DFT results

the reaction Ir(acac)3* → Ir(CH3C(O)CC(CH3)O)(acac)2* + H* on Ir(111) precovered with 3.7 CO per nm², 1.61 nm² cell, acac: acetylacetonate by RPBE//rev-vdW-DF2 (remark: any barrier to entering the layer is left out) -> transition-state level on the energy profile, with the gas-phase reactant as zero 3.50 eV
surface reaction HCOOH_ads → HCOO_ads + H_ads on Rh(211) with 2.8 × 10¹⁴ cm⁻² of preadsorbed CH2CHCH2, A = 1.07 nm² by RPBE//rev-vdW-DF2 (remark: any barrier to entering the layer is left out) -> transition-state level on the energy profile, with the gas-phase reactant as zero 0.69 eV
surface reaction CH3CH(CH3)OH_ads → CH3CH(CH3)O_ads + H_ads on Mo(110) with 1.8 × 10¹⁴ cm⁻² of preadsorbed CH2CHCHCH2, A = 1.12 nm² by RPBE//rev-vdW-DF2 (remark: the layer has a lower arrangement that the search missed; any barrier to entering the layer is left out) -> transition-state level on the energy profile, with the gas-phase reactant as zero 0.53 eV
the reaction MoH2Cp2* → MoH2(Cp)* + (Cp)* on Si-terminated tetragonal MoSi2(112) precovered with 3.6 N(CH3)2 per nm², 1.65 nm² cell by RPBE//rev-vdW-DF2 (remark: a lower path may have been missed; DFT didn't follow the whole path) -> transition-state level on the energy profile, with the gas-phase reactant as zero 3.96 eV
the reaction H2* → 2 H* on Al-terminated Al3Ti(110) precovered with 11.4 Cl per nm², 1.4 nm² cell by RPBE//rev-vdW-DF2 (remark: the layer has a lower arrangement that the search missed; the barrier may be far too high, as the path may not begin at the reactant's lowest pose; the surface itself rearranges; may include a further rebuilding of the surface; a lower path may have been missed; DFT didn't follow the whole path) -> transition-state level on the energy profile, with the gas-phase reactant as zero 1.05 eV
reaction Co(Me-amd)2* → Co(CH3NC(CH3)NCH2)(Me-amd)* + H* on Co/Si-terminated CoSi(100) precovered with 10.2 H per nm², 1.56 nm² cell, Me-amd: N,N'-dimethylacetamidinate by r2SCAN+rVV10//rev-vdW-DF2 (remark: the same calculation in rev-vdW-DF2 missed its lab check on clean surfaces' barriers; the barrier may be far too high, as the path may not begin at the reactant's lowest pose; any barrier to entering the layer is left out; the slab's lower magnetic state isn't used; may be bound too weakly, as this method favours another spin) -> transition-state level on the energy profile, with the gas-phase reactant as zero -1.38 eV
reaction Ru(cymene)(chd)* → Ru(cyclo[C(CH(CH2)(CH3))CHCHC(CH3)CHCH])(chd)* + H* on Ru(10-15) precovered with 5.9 O per nm², 1.69 nm² cell, chd: 1,3-cyclohexadiene, cymene: p-cymene by r2SCAN+rVV10//rev-vdW-DF2 (remark: the same calculation in rev-vdW-DF2 missed its lab check on clean surfaces' barriers; the layer rearranges into a higher form than its reference, and a lower one may exist; the search may have missed a lower arrangement of the layer) -> transition-state level on the energy profile, with the gas-phase reactant as zero -3.19 eV
dissociation of adsorbed Si3H8 into adsorbed SiH3SiHSiH3 and adsorbed H on Ni-terminated δ-Ni2Si(100), axes ordered b < a < c, at a CO precoverage of 5.7 nm⁻², A = 1.05 nm² by r2SCAN+rVV10//rev-vdW-DF2 (remark: the same calculation in rev-vdW-DF2 missed its lab check on clean surfaces' barriers) -> transition-state level on the energy profile, with the gas-phase reactant as zero -1.21 eV, E_TS(covered) − E_TS(clean), both relative to the gas phase 2.21 eV
Si2Cl6* → SiCl2SiCl3* + Cl* on Ni/Si-terminated NiSi(111) with 1.3 iPr-amd per nm², 1.54 nm² cell, iPr-amd: N,N'-diisopropylacetamidinate by RPBE//rev-vdW-DF2 -> transition-state level on the energy profile, with the gas-phase reactant as zero 1.06 eV
surface reaction SiH3Cl_ad → SiH2Cl_ad + H_ad on Si-terminated WSi2(112) (tetragonal phase) in the presence of 8.0 coadsorbed Cl per nm², A = 1.24 nm² by rev-vdW-DF2 (remark: this method missed its lab check on clean surfaces' barriers; the layer has a lower arrangement that the search missed; the surface itself rearranges; the layer rearranges into a higher form than its reference, and a lower one may exist; may include a further rebuilding of the surface) -> transition-state level on the energy profile, with the gas-phase reactant as zero 1.08 eV
IrCl(CO)3* → IrCl(CO)2* + CO* on the (110) face of IrAl, Al/Ir-terminated, with 3.9 C2H5 nm⁻² preadsorbed, A = 1.02 nm² by r2SCAN+rVV10//rev-vdW-DF2 (remark: the same calculation in rev-vdW-DF2 missed its lab check on clean surfaces' barriers; any barrier to entering the layer is left out) -> transition-state level on the energy profile, with the gas-phase reactant as zero -3.06 eV
reaction SiH3CH3* → CH3* + SiH3* on Si-terminated CoSi2(111) precovered with 5.4 CH3 per nm², A = 1.12 nm² by RPBE//rev-vdW-DF2 (remark: the surface itself rearranges) -> transition-state level on the energy profile, with the gas-phase reactant as zero 2.44 eV
Co(CH2CHCH2)(CO)3(ads) → Co(CH2CHCH)(CO)3(ads) + H(ads) on the Co(0001) surface by RPBE//rev-vdW-DF2 (remark: it probably has a faster way to split) -> transition-state level on the energy profile, with the gas-phase reactant as zero 0.43 eV
reaction Ru(CO)4* → Ru(CO)3* + CO* on Ru/Si-terminated CsCl-type RuSi(110) precovered with 10.3 H per nm², A = 0.97 nm² by rev-vdW-DF2 (remark: this method missed its lab check on clean surfaces' barriers; the layer rearranges into a higher form than its reference, and a lower one may exist; only an estimate, as no saddle converged) -> transition-state level on the energy profile, with the gas-phase reactant as zero -2.78 eV
dissociation of adsorbed C2H2 into 2 CH* on Al/Co-terminated CoAl(110) precovered with 4.4 CO nm⁻², A = 0.91 nm² by optB88-vdW//rev-vdW-DF2 (remark: the same calculation in rev-vdW-DF2 missed its lab check on clean surfaces' barriers; any barrier to entering the layer is left out) -> transition-state level on the energy profile, with the gas-phase reactant as zero -1.09 eV
Si3H8* dissociation to SiH3SiH2SiH2* + H* on the (10-12) face of Si-terminated NbSi2 carrying 3.9 N(CH3)2 per nm², A = 1.53 nm² by rev-vdW-DF2 (remark: this method missed its lab check on clean surfaces' barriers; the surface itself rearranges; the layer rearranges into a higher form than its reference, and a lower one may exist; any barrier to entering the layer is left out) -> transition-state level on the energy profile, with the gas-phase reactant as zero -0.42 eV